According to PBEsol, a (100)-oriented film of TiVAl2 (~8 Å slab cut parallel to {110} of the tetragonal parent structure, with Ga occupying the outermost Al sites) has a mean nearest-neighbour (NN) spacing of 2.662 Å, a geometric thickness (center to center of the outermost atoms) of 5.761 Å and a substituent–host nearest-neighbor distance in the film of 2.702 Å. At the PBEsol level, the VSn2(0001) surface (space group P6_422, no. 181) (12.1 Å thin film) (remark: doubtful) shows a mean nearest-neighbour (NN) spacing of 2.797 Å, a separation of the film's two opposite outermost atomic planes of 10.10 Å and a separation of the closest pair of atoms of 2.721 Å. According to HSE06+D3, a nanosheet of magnesium iodide (MgI2) (space group R-3m, no. 166) (2 ML) has a mean nearest-neighbour (NN) spacing of 2.915 Å, a geometric thickness (center to center of the outermost atoms) of 10.34 Å and a mean interlayer spacing ⟨d⟩ of 7.027 Å. According to HSE06, the (010) surface of Mg3Se2Te (space group Cc) (6.5 Å film) has a mean nearest-neighbour (NN) spacing of 2.554 Å, a separation of the film's two opposite outermost atomic planes of 4.898 Å and a separation of the closest pair of atoms of 2.494 Å. At the PBEsol level, the CoPtSi(110) surface (space group F-43m, no. 216) (3.9 Å thin film) shows a mean nearest-neighbour (NN) spacing of 2.356 Å, a separation of the film's two opposite outermost atomic planes of 2.061 Å and a separation of the closest pair of atoms of 2.348 Å. At the r2SCAN level, the (0001) surface of PdCu3Ga3 (space group P63/m) (4.2 Å film) shows a mean nearest-neighbour (NN) spacing of 2.558 Å, a separation of the film's two opposite outermost atomic planes of 2.418 Å and a separation of the closest pair of atoms of 2.549 Å. At the r2SCAN level, the ZrTiNbN3(010) surface (space group C2/c, no. 15) (4.7 Å thin film) shows a mean nearest-neighbour (NN) spacing of 2.102 Å, a separation of the film's two opposite outermost atomic planes of 3.069 Å and a separation of the closest pair of atoms of 2.002 Å. At the r2SCAN level, the (111) surface of MoZn3 (space group Pm-3m) (6.6 Å film) shows a mean nearest-neighbour (NN) spacing of 2.626 Å, a separation of the film's two opposite outermost atomic planes of 4.607 Å and a separation of the closest pair of atoms of 2.578 Å. According to r2SCAN, the (100) surface of TiIrCoGe (space group I-4m2) (9.6 Å film) has a mean nearest-neighbour (NN) spacing of 2.448 Å, a separation of the film's two opposite outermost atomic planes of 8.207 Å and a separation of the closest pair of atoms of 2.196 Å. According to r2SCAN, the Nb2VSi2(100) surface (space group P4/mbm, no. 127) (13.0 Å thin film) has a mean nearest-neighbour (NN) spacing of 2.491 Å, a separation of the film's two opposite outermost atomic planes of 11.72 Å and a separation of the closest pair of atoms of 2.400 Å. According to r2SCAN, the Mg4ScRh5(110) surface (space group P4/mmm, no. 123) (6.6 Å thin film) has a mean nearest-neighbour (NN) spacing of 2.645 Å, a separation of the film's two opposite outermost atomic planes of 4.583 Å and a separation of the closest pair of atoms of 2.587 Å. According to PBEsol, a (100)-oriented film of MgScZr (~8 Å thick, outermost Mg replaced by Al) has a mean nearest-neighbour (NN) spacing of 2.960 Å, a geometric thickness (center to center of the outermost atoms) of 6.388 Å and a substituent–host nearest-neighbor distance in the film of 2.921 Å. According to HSE06, the CdSnZn2Te4(100) surface (space group I-4, no. 82) (13.0 Å thin film) (remark: doubtful: the cells may differ in a second way, such as a distortion that only some of them made, so their differences needn't come from the stated change) has a mean nearest-neighbour (NN) spacing of 2.668 Å, a separation of the film's two opposite outermost atomic planes of 12.49 Å and a separation of the closest pair of atoms of 2.503 Å. According to r2SCAN, the PtPd2Al(101) surface (space group I4/mcm, no. 140) (8.9 Å thin film) has a mean nearest-neighbour (NN) spacing of 2.521 Å, a separation of the film's two opposite outermost atomic planes of 7.062 Å and a separation of the closest pair of atoms of 2.494 Å. At the HSE06 level, the Be2CdSe3(010) surface (space group Fdd2, no. 43) (11.6 Å thin film) shows a mean nearest-neighbour (NN) spacing of 2.262 Å, a separation of the film's two opposite outermost atomic planes of 9.901 Å and a separation of the closest pair of atoms of 2.134 Å. At the r2SCAN level, the TaW2Mo(110) surface (space group Fm-3m, no. 225) (6.7 Å thin film) shows a mean nearest-neighbour (NN) spacing of 2.706 Å, a separation of the film's two opposite outermost atomic planes of 4.560 Å and a separation of the closest pair of atoms of 2.689 Å. At the HSE06 level, the SrMg2P2(11-20) surface (space group P-3m1, no. 164) (8.6 Å thin film) shows a mean nearest-neighbour (NN) spacing of 2.633 Å, a separation of the film's two opposite outermost atomic planes of 6.417 Å and a separation of the closest pair of atoms of 2.519 Å. At the r2SCAN level, the Sc3AsSe2(010) surface (space group C2/m, no. 12) (17.2 Å thin film) shows a mean nearest-neighbour (NN) spacing of 2.678 Å, a separation of the film's two opposite outermost atomic planes of 15.83 Å and a separation of the closest pair of atoms of 2.598 Å. At the HSE06 level, the Mg2Cd3S3Se2(11-20) surface (space group R3m, no. 160) (4.1 Å thin film) shows a mean nearest-neighbour (NN) spacing of 2.449 Å, a separation of the film's two opposite outermost atomic planes of 2.800 Å and a separation of the closest pair of atoms of 2.358 Å. At the r2SCAN level, the HfWSi(100) surface (space group Pnma, no. 62) (3.4 Å thin film) shows a mean nearest-neighbour (NN) spacing of 2.550 Å, a separation of the film's two opposite outermost atomic planes of 2.312 Å and a separation of the closest pair of atoms of 2.511 Å. At the r2SCAN level, the (001) surface of bismuth dioxide (BiO2) (space group C2/c, no. 15) (11.9 Å thin film) shows a mean nearest-neighbour (NN) spacing of 2.096 Å, a separation of the film's two opposite outermost atomic planes of 11.42 Å and a separation of the closest pair of atoms of 2.055 Å. According to r2SCAN, the MoCoNi2Si5(100) surface (space group I-4m2, no. 119) (5.6 Å thin film) has a mean nearest-neighbour (NN) spacing of 2.280 Å, a separation of the film's two opposite outermost atomic planes of 4.065 Å and a separation of the closest pair of atoms of 2.211 Å. At the HSE06 level, the 3R-ScAgO2(11-20) surface (9.6 Å thin film) shows a mean nearest-neighbour (NN) spacing of 2.031 Å, a separation of the film's two opposite outermost atomic planes of 7.987 Å and a separation of the closest pair of atoms of 1.977 Å. According to r2SCAN, the Au6In2Sn(010) surface (space group C2/m, no. 12) (8.0 Å thin film) has a mean nearest-neighbour (NN) spacing of 2.812 Å, a separation of the film's two opposite outermost atomic planes of 5.734 Å and a separation of the closest pair of atoms of 2.788 Å. At the PBEsol level, a (100)-oriented film of Mg2Ir3Zn6 (roughly 9 angstroms thick, using the ordered phase's crystallographic axes, outermost magnesium atoms replaced by calcium) shows a mean nearest-neighbour (NN) spacing of 2.568 Å, a geometric thickness (center to center of the outermost atoms) of 8.560 Å and a substituent–host nearest-neighbor distance in the film of 2.946 Å. According to PBEsol, a (001)-oriented film of Mn3Co2 (thickness ≈ 9 Å, indexed as {11-21} in the underlying hexagonal cell, Ni substituted for the outermost Co) (remark: doubtful) has a mean nearest-neighbour (NN) spacing of 2.321 Å, a geometric thickness (center to center of the outermost atoms) of 8.094 Å and a substituent–host nearest-neighbor distance in the film of 2.263 Å. According to r2SCAN, the (001) surface of Ru4Ir4Ni (space group I4/mmm) (7.5 Å film) has a mean nearest-neighbour (NN) spacing of 2.557 Å, a separation of the film's two opposite outermost atomic planes of 5.533 Å and a separation of the closest pair of atoms of 2.525 Å. According to r2SCAN, the Sr2Mg6Sn3(10-10) surface (space group P-62m, no. 189) (7.5 Å thin film) has a mean nearest-neighbour (NN) spacing of 2.988 Å, a separation of the film's two opposite outermost atomic planes of 5.754 Å and a separation of the closest pair of atoms of 2.838 Å. At the r2SCAN level, the FrOsF6(11-20) surface (space group R-3, no. 148) (8.1 Å thin film) shows a mean nearest-neighbour (NN) spacing of 2.043 Å, a separation of the film's two opposite outermost atomic planes of 6.905 Å and a separation of the closest pair of atoms of 1.877 Å. According to PBEsol, the ordered In0.5Al0.5Se(010) surface (space group Cc, no. 9) (4.3 Å thin film) has a mean nearest-neighbour (NN) spacing of 2.453 Å, a separation of the film's two opposite outermost atomic planes of 3.000 Å and a separation of the closest pair of atoms of 2.248 Å. According to PBEsol, the (10-10) surface of NaGeSb (space group P63mc) (7.0 Å film) has a mean nearest-neighbour (NN) spacing of 2.795 Å, a separation of the film's two opposite outermost atomic planes of 5.420 Å and a separation of the closest pair of atoms of 2.659 Å. At the HSE06 level, the (110) surface of YTaO4 (space group I41md) (9.8 Å film) shows a mean nearest-neighbour (NN) spacing of 1.946 Å, a separation of the film's two opposite outermost atomic planes of 9.377 Å and a separation of the closest pair of atoms of 1.825 Å.